DFT results

| Formula | Symmetry | Theory | Remark | Highest Γ-point phonon frequency [cm^-1] |
|---|---|---|---|---|
| tetragonal Co1 Cu1 Ni1 | I4mm, #107 | SevenNet-0 (machine-learned potential) | without LO-TO splitting | 246 |